Simulation summary

Formula & Space group & Theory & Result \\
\hline
VCeO$_4$ & C2/m & r2SCAN & E$_f$ -3.08 eV atom⁻¹ \\
La2SiN2S2 & P-1 & r²SCAN+rVV10 & net magnetic moment μ 0.00 μ_B/atom \\
Ga$_2$SrGeN$_4$ & I-42m & r2SCAN & cell volume per atom 12.8 Å³/atom \\
Ba2LaNb5O15 & P4/mbm & r2SCAN & E$_f$ -3.16 eV atom⁻¹ \\